{"formula": "CTa2", "sg": "P-3m1", "case": "H interstitial defect (H(i)), another low site, H next to 6 Ta and 2 C, 2.17 Å from the nearest ideal Ta site", "xc": "r2SCAN meta-GGA", "remark": "not checked against measurements", "ZPE-uncorrected site energy measured from the r2SCAN-preferred hydrogen site (4-fold coordinated by tantalum) [eV]": 0.10}
{"formula": "MoN", "sg": "Pnma", "case": "interstitial H, another low site, H next to 1 N, 1.08 Å from the nearest ideal N site", "xc": "r2SCAN meta-GGA", "remark": "not checked against measurements", "ZPE-uncorrected site energy measured from the r2SCAN-preferred hydrogen site (coordination of 3 Mo and 4 N) [eV]": 0.11}